Computed values

An In atom (in Cl2In; bonded to 2 Cl, and to Co and 2 Si of the surface) of reacted InCl3 (split into Cl2In (on Co and Si) and Cl (on Co and Si)) on adsorbate-free CoSi₂(111) cut to expose an intact Si-Co-Si sandwich layer (adsorbed at an areal density of 0.91/nm²) was studied in RPBE ΔSCF on r2SCAN+rVV10 geometries (remark: not checked against measurements; other products may be lower), where its XPS chemical shift of In 3d5/2 vs. In bonded to 3 Cl in InCl₃(g) (adsorbate-free surface work function added) equals -3.44 eV.
Within r2SCAN ΔSCF on r2SCAN+rVV10 geometries, an In atom (bonded to 2 C, and to 2 Ni of the surface) of intact adsorbed InMe3 on bare NiSi(010), in the setting Pnma, whose b is the shortest axis (coverage 0.89 per nm²) (remark: not checked against measurements; the thin slab distorts; the surface is metastable, as it has a lower form; partly dissociated, with a bond stretched by over 18%; at best metastable, as a reacted form is lower) is found to have a core-level In 3d5/2 binding-energy shift (relative to In bonded to 3 C in gaseous InMe3, after adding the adsorbate-free surface's work function) of -1.97 eV, an initial-state part of the In 3d5/2 shift (relative to In bonded to 3 C in gaseous InMe3, after adding the adsorbate-free surface's work function) of 0.64 eV and a final-state (screening) part of the In 3d5/2 shift (relative to In bonded to 3 C in gaseous InMe3, after adding the adsorbate-free surface's work function) of -2.61 eV.